DFT results

r2SCAN+U gives Rb4TlCu3F12 in Im-3m a magnetization of 0.077 T.
r2SCAN+U gives MgIn6WO12 in P-1 a number of electrons in occupied 5s states per In atom of 0.6, an indium 5s band centre (filled states only, valence band top at zero) of -6.25 eV, a number of electrons in occupied 5p states per In atom of 0.7, an indium 5p band centre (filled states only, valence band top at zero) of -4.54 eV, a number of electrons in occupied 5d states per W atom of 3.5 and a tungsten 5d band centre (filled states only, valence band top at zero) of -3.61 eV.
r2SCAN+U predicts that rhombohedral Cs2PdPu3O12 in R-3 has an energy above the hull (EAH) of 65 meV per atom and a crystallographic density Dx of 6.73 g/cc.
r²SCAN predicts that tetragonal Sc2NiGa8 in P4/mmm has a spectral width of the hyperbolic regime of 0.00 eV and an avg. Im ε_inter for λ from 800 to 2500 nm of 37.
r²SCAN gives hexagonal Mg6PdIn2 in P-62m a heat of formation of -0.28 eV per atom.
r²SCAN predicts that tetragonal Ba2Rh3InSn4 in P-4m2 has a wavelength at the reflectance minimum of 700 nm and a dip reflectance of 55 %.
r²SCAN gives Mo2Ga2Al7 in C2/m a reflectance (λ = 450 nm) of 50 %, a reflectance (λ = 550 nm) of 51 %, a reflectance (λ = 633 nm) of 48 % and a reflectance (λ = 650 nm) of 49 %.
r²SCAN predicts that Ta3Ga in I-4 has an absorption cross section per unit volume of a small sphere in water from 400 to 700 nm of 13 μm²/μm³ and an absorption cross section per unit volume of a small sphere in water from 700 to 1350 nm of 4.3 μm²/μm³.
r2SCAN+rVV10 gives SrSb3 in C2/m a product of resistivity and electron mean free path along the least favourable axis of 163 ×10⁻¹⁶ Ω m².
r²SCAN predicts that tetragonal CaGa2Al2 in P4/nmm has a calcium 3d density of states at the Fermi energy per eV per calcium atom of 0.16, a gallium 4s density of states at the Fermi energy per eV per gallium atom of 0.047, a gallium 4p density of states at the Fermi energy per eV per gallium atom of 0.17 and an aluminum 3p density of states at the Fermi energy per eV per aluminum atom of 0.12.
r2SCAN+U predicts that tetragonal MgMnFeO4 in P4122 has a spin splitting between the valence band edges of 1.07 eV and an E_CBM(opposite spin) − E_CBM of 2.13 eV.
r²SCAN gives monoclinic HfTi2Ni3PdAs4 in Pm a compression modulus of 148 GPa.
r²SCAN predicts that hexagonal YNi2In3 in P6/mmm has an Im ε_inter at ħω = 0.5 eV of 49, an Im ε_inter at ħω = 0.75 eV of 18, an Im ε_inter at ħω = 1 eV of 12, an Im ε_inter at ħω = 1.25 eV of 10, an Im ε_inter at ħω = 1.5 eV of 12 and an Im ε_inter at ħω = 2 eV of 16.
HSE predicts that Ba3Fe2PdO9 in P-3m1 has a size of the largest magnetic moment inside any iron atomic sphere of 3.61 Bohr magnetons.
r²SCAN gives cubic NaLuRuH6 in F-43m a number of electrons in occupied 1s states per H atom of 1.2 and a hydrogen 1s band centre (filled states only, valence band top at zero) of -2.85 eV.
r2SCAN+U gives Cr4Si2O7Br2 in Pc a number of electrons in occupied 4p states per Br atom of 5.5 and a bromine 4p band centre (filled states only, valence band top at zero) of -3.27 eV.